compound & space group & case & theory & remark & energy of formation [eV] \\
\hline
VGa2O4 & Imma & neutral O vacancy (next to 2 Ga and 2 V), 28-atom cell, from the pure elements & PBEsol & - & 3.7 \\
Ga$_3$Al$_2$As$_3$Sb$_2$ & Imm2, #44 & neutral As self-interstitial, 30-atom cell, from the pure elements & r2SCAN+D3(BJ) & doubtful: it includes the strain energy of another functional's geometry & 2.8 \\
lithium strontium tin selenide (Li$_2$SrSnSe$_4$) & I$\bar{4}$2m, #121 & neutral Li self-interstitial, 32-atom cell, from the pure elements & r2SCAN & - & 0.2 \\
palladium tin telluride (Pd$_6$Sn$_2$Te) & P$\bar{6}$2m, #189 & neutral Pd antisite on the Sn site, 27-atom cell, from the pure elements & r2SCAN+SOC & doubtful & 1.1 \\
YbB2 & P6/mmm & neutral He interstitial, 54-atom cell, B-rich & PBEsol & - & 2.6 \\
SnTiHfS6 & Cm & V_S (q = 0) (next to 1 Sn and 2 Ti), 27-atom cell, from the pure elements & PET-MAD-S 1.6+D3(BJ) (machine-learned potential) & - & 1.9 \\
cesium scandium uranium selenide (CsScUSe$_5$) & Cmcm, #63 & neutral Sc self-interstitial, 32-atom cell, from the pure elements & SevenNet-l3i5 (machine-learned potential) & - & -1.7 \\
Ba4AgGe & C2/c & neutral Ba vacancy (site 1 of 2), 24-atom cell, from the pure elements & MACE-MPA-0 (machine-learned potential) & - & 0.5 \\
CdZnTe2 & R3m & neutral Te interstitial, under -3% of biaxial strain in the (0001) plane ({111} on the underlying cubic axes), 28-atom cell, from the pure elements & MACE-MPA-0 (machine-learned potential) & - & 1.8 \\
potassium lead hafnium selenide (K$_2$PbHfSe$_4$) & P2/m, #10 & neutral vacant K site (site 1 of 2), 32-atom cell, from the pure elements & r2SCAN & - & 2.5 \\
CaScSb & P4/nmm & neutral Sb interstitial, 24-atom cell, from the pure elements & PET-MAD-S 1.6 (machine-learned potential) & - & 2.3 \\
Hg5SSeTe3 & Cm & neutral Hg vacancy (next to 4 Te), 30-atom cell, from the pure elements & optPBE-vdW & - & 1.0 \\
AcMnOTe$_2$ & C2/m, #12 & neutral Ac self-interstitial, 30-atom cell, from the pure elements & r2SCAN & not the ground state & 0.0 \\
NbW3S7Se & P3m1 & neutral S interstitial, 36-atom cell, from the pure elements & rev-vdW-DF2 & doubtful: the cells may differ in a second way, such as a distortion that only some of them made, so their differences needn't come from the stated change & 1.8 \\
Sn$_3$S$_4$Se$_2$ & - & neutral vacant Se site in a sheet, 27-atom cell, from the pure elements & PBEsol & - & 1.4 \\
cesium tin gallium fluoride (CsSnGaF$_6$) & P1, #1 & neutral Ga self-interstitial, 27-atom cell, from the pure elements & PBEsol & - & 2.0 \\
Ta-Al compound TaAl & P6$_3$/mmc, #194 & neutral vacant Ta site, 36-atom cell, Ta-rich & HSE06 & doubtful: it includes the strain energy of another functional's geometry & 3.9 \\
Cs4HClBr2 & P2/m & neutral Br-on-Cl antisite, 32-atom cell, from the pure elements & r2SCAN+D3(BJ)-ATM & - & 0.3 \\
cesium lanthanum lutetium sulfide (Cs$_2$LaLuS$_4$) & P$\bar{3}$m1, #164 & neutral vacant La site, 32-atom cell, from the pure elements & r2SCAN+rVV10 & - & 10.7 \\
Zr2Ti3Al & P-62c & neutral Ti-on-Zr antisite, 36-atom cell, from the pure elements & r2SCAN & - & 0.1 \\
molybdenum silicide (MoSi) & P4/nmm, #129 & neutral vacant Mo site, 32-atom cell, Mo-rich & PBEsol & - & 3.5 \\
Ca-Mg-Cu compound CaMgCu & Pbcm, #57 & neutral Mg antisite on the Ca site, 24-atom cell, from the pure elements & r2SCAN+D3(BJ)-ATM & - & 0.5 \\
Sr3Pd4Sb4 & Pmmm & neutral Sr-on-Sb antisite (3-fold site), 33-atom cell, from the pure elements & r2SCAN+SOC & doubtful: it includes the strain energy of another functional's geometry & 1.8 \\
Ca-Ti-Ga compound CaTi$_2$Ga$_4$ & I4/mmm, #139 & neutral Ga self-interstitial, 28-atom cell, from the pure elements & HSE06 & doubtful: it includes the strain energy of another functional's geometry & 2.7 \\